DFT results

Task: estimate the PBEsol result for Al3Ga3Sc2N8 (space group Pm).
Answer: mean distance between the scandium site and the 4 closest atoms 2.041 Å

Q: What does PBE give for ordered NbAs0.5P0.5 (space group Cm)?
A: The enthalpy of formation is -0.9 eV/atom.

Task: estimate the PBE result for ordered WGe0.2Si1.8 (space group Fmm2).
Answer: enthalpy of formation -0.3 eV/atom

Q: What does PBE give for W2TeO9 (space group Cmmm) (uniaxial [100] strain of -2.4%)?
A: The lattice parameter a is 7.255 Å, the lattice parameter b is 12.85 Å, the c is 3.829 Å, the ρ_calc is 5.948 g/cc, the average nearest-neighbor distance is 1.903 Å and the shortest Te–neighbor distance in the first coordination shell is 1.914 Å.

Q: What does PBEsol give for Co3Fe13 (space group P4/mmm)?
A: The mean atomic volume is 11 A^3/atom.

Task: estimate the PBE+D3(BJ) result for ZnCdSSe (space group P3m1).
Answer: reciprocal of the direction-averaged inverse hole effective mass 0.343 m_0

Task: estimate the PBEsol result for an ultrathin sheet of ZrSSe (keeping the TiSSe lattice).
Answer: average nearest-neighbor distance 2.545 Å, thickness between the outermost atoms 3.301 Å and mean distance between the zirconium site and the 6 closest atoms 2.572 Å

Q: What does SevenNet-0 (machine-learned potential) give for Ti2Sr2P2OF2 (space group I4/mmm)?
A: The enthalpy of formation is -2.4 eV/atom.

Q: What does PBEsol give for Ta2SrBaO6 (space group P4/mmm) (uniaxial [100] strain of -0.8%)?
A: The c is 8.118 Å, the ρ_calc is 8.554 g/cc, the average nearest-neighbor distance is 2.182 Å, the shortest Ta–neighbor distance in the first coordination shell is 2.003 Å, the maximum first-shell Ta–neighbour separation r_max is 2.056 Å and the strain averaged over the two transverse directions is 0.196 %.

Q: What does PET-OMat-S (machine-learned potential) give for AgRb4Cl5 (space group Immm)?
A: The mean atomic volume is 34 A^3/atom.

Task: estimate the LDA result for Sn3Na (space group Pm-3m) (remark: doubtful).
Answer: mean Fermi velocity ⟨v_F⟩ 7.471 10⁵ m/s

Q: What does TPSS give for a sheet of MoO3 (+2% biaxial strain in its plane)?
A: The CBM depth below vacuum is 6.6 eV.